DFT results

Formula	Symmetry	Method	Calculated band gap [eV]
LuMnPO	#26	HSE06	0.38